## ordered Mg$_{0.4}$Zn$_{0.6}$O (Imm2), ε$_{biax}$ = +3.6% in the (010) plane, all other strains zero
rigid-ion Morse (force field) results
elastic strain energy: 27.47 meV per atom
⟨σ$_∥$⟩ (tension positive): 9.511 GPa

## orthorhombic perovskite barium titanium oxide, -2.4% equibiaxial strain in (100)
revPBE results
elastic strain energy: 5.738 meV per atom
⟨σ$_∥$⟩ (tension positive): -3.101 GPa

## W$_2$MoGeSi$_5$ (Cm), +0.75% equibiaxial strain in (001)
PET-OMAD-S (machine-learned potential) results
elastic strain energy: 2.149 meV per atom
⟨σ$_∥$⟩ (tension positive): 3.337 GPa

## Sr2TiSnO6 (I4/m), +1.2% biaxial strain in the (001) plane
PBE results
elastic strain energy: 2.845 meV per atom
⟨σ$_∥$⟩ (tension positive): 3.124 GPa

## CoCu (P3m1), +0.75% equibiaxial strain in (0001)
MEAM (force field) results
elastic strain energy: 1.204 meV per atom
⟨σ$_∥$⟩ (tension positive): 2.188 GPa

## AuCu$_9$Ga$_2$ (P3m1), +1.6% equibiaxial strain in (0001)
PET-OMAD-S (machine-learned potential) results
elastic strain energy: 4.635 meV per atom
⟨σ$_∥$⟩ (tension positive): 3.498 GPa

## Cd4HgSe5 (I-4m2), +1% biaxial strain in the (100) plane
Stillinger-Weber (force field) results
elastic strain energy: 1.776 meV per atom
⟨σ$_∥$⟩ (tension positive): 1.017 GPa

## NiFe (P4/mmm), strained +6.75% in shear between [001] and [110]
PET-OMat-S (machine-learned potential) results
elastic strain energy: 13.00 meV per atom
shearing stress: 5.586 GPa

## HfZr3Se8 (C2/m), +2.4% uniaxial strain along [100]
PET-OMat-S (machine-learned potential) results
elastic strain energy: 2.413 meV per atom
σ (uniaxial, tension positive): 1.188 GPa

## ordered Si$_{0.5}$Ge$_{0.5}$ (P3m1), ε = +3.6% along [11-20], all other strain components zero
SCAN results
elastic strain energy: 14.54 meV per atom
σ (uniaxial, tension positive): 5.882 GPa

## Zn2NCl (P3m1), +1% biaxial strain in the (0001) plane
LDA results
elastic strain energy: 2.141 meV per atom
⟨σ$_∥$⟩ (tension positive): 2.148 GPa

## Nb$_2$W$_2$S$_7$Se (Pm), ε = -3.6% along [100], all other strain components zero
PBE+D3(BJ) results
elastic strain energy: 15.46 meV per atom
σ (uniaxial, tension positive): -7.839 GPa

## MgSc$_2$V$_2$Cd (Cmmm), ε$_{biax}$ = +2.4% in the (001) plane, all other strains zero
MACE-MPA-0 (machine-learned potential) results
elastic strain energy: 8.547 meV per atom
⟨σ$_∥$⟩ (tension positive): 2.654 GPa

## CaZn$_2$Cu$_3$ (Cmmm), uniaxial strain ∥ [100]: +3%
SevenNet-0 (machine-learned potential) results
elastic strain energy: 2.307 meV per atom
σ (uniaxial, tension positive): 1.529 GPa

## GST-124 (R-3m), +0.5% equibiaxial strain in (0001)
PBEsol results
elastic strain energy: 0.350 meV per atom
⟨σ$_∥$⟩ (tension positive): 0.321 GPa

## CuGaPCl (R3m), +4.5% uniaxial strain along [0001], other dimensions held
PET-MAD-S 1.6 (machine-learned potential) results
elastic strain energy: 13.71 meV per atom
σ (uniaxial, tension positive): 4.737 GPa

## MgZn$_2$O$_3$ (Imm2), -0.8% equibiaxial strain in (001)
PET-OMAD-S (machine-learned potential) results
elastic strain energy: 0.509 meV per atom
⟨σ$_∥$⟩ (tension positive): -0.864 GPa

## tungsten(IV) sulfide (P6$_3$/mmc), +2.4% equibiaxial strain in (0001)
MACE-MPA-0+D3(BJ) (machine-learned potential) results
elastic strain energy: 18.73 meV per atom
⟨σ$_∥$⟩ (tension positive): 6.615 GPa

## zinc orthosilicate-II, -1.5% equibiaxial strain in (001)
PBE results
elastic strain energy: 2.370 meV per atom
⟨σ$_∥$⟩ (tension positive): -1.956 GPa

## ordered Na$_{0.5}$Li$_{0.5}$C (C2/c), -1.5% equibiaxial strain in (001)
PBE results
elastic strain energy: 1.401 meV per atom
⟨σ$_∥$⟩ (tension positive): -0.898 GPa

## TiWSi4 (Amm2), -0.8% biaxial strain in the (001) plane
SevenNet-0 (machine-learned potential) results
elastic strain energy: 1.160 meV per atom
⟨σ$_∥$⟩ (tension positive): -1.665 GPa

## ZnWO4 (P2/c), +1.5% uniaxial strain along [100], other dimensions held
PBEsol results
elastic strain energy: 1.484 meV per atom
σ (uniaxial, tension positive): 3.368 GPa

## WMoSTe3 (P3m1), +2.4% uniaxial strain along [1-100]
rVV10 results
elastic strain energy: 5.269 meV per atom
σ (uniaxial, tension positive): 2.853 GPa

## InGaNAs (P3m1), +0.8% biaxial strain in the (0001) plane
PET-MAD-S 1.6 (machine-learned potential) results
elastic strain energy: 0.688 meV per atom
⟨σ$_∥$⟩ (tension positive): 0.732 GPa

## Pt$_3$Ni$_5$Si$_4$ (P3m1), ε$_{biax}$ = +2.25% in the (10-10) plane, all other strains zero
PET-OMat-S (machine-learned potential) results
elastic strain energy: 13.03 meV per atom
⟨σ$_∥$⟩ (tension positive): 6.776 GPa

## AlIn$_4$GaTe$_3$Se$_3$, 2D slab, +1.5% equibiaxial in-plane strain
PBEsol results
elastic strain energy: 2.870 meV per atom
mean in-plane 2D stress (positive = tensile): 0.994 N/m

## cubic cadmium(II) telluride, ε = +1% along [111], all other strain components zero
r2SCAN+D3(BJ) results
elastic strain energy: 0.581 meV per atom
σ (uniaxial, tension positive): 0.696 GPa

## PtNi7Si8 (Cm), -1.5% uniaxial strain along [010]
PBE results
remark: doubtful
elastic strain energy: 0.957 meV per atom

## cubic perovskite strontium titanium oxide, ε = +1.6% along [111], all other strain components zero
PBEsol results
elastic strain energy: 2.833 meV per atom
σ (uniaxial, tension positive): 5.166 GPa

## InGa$_3$Al$_2$P$_6$ (Pm), uniaxial strain ∥ [010]: +0.5%
PBE results
elastic strain energy: 0.226 meV per atom
σ (uniaxial, tension positive): 0.584 GPa

## C (Fd-3m), +1.2% biaxial strain in the (001) plane
PBEsol results
elastic strain energy: 4.287 meV per atom
⟨σ$_∥$⟩ (tension positive): 13.53 GPa

## Cd$_3$Hg$_3$Zn$_2$Se$_8$ (Cmm2), +0.8% equibiaxial strain in (001)
PET-OMat-S (machine-learned potential) results
elastic strain energy: 0.514 meV per atom
⟨σ$_∥$⟩ (tension positive): 0.366 GPa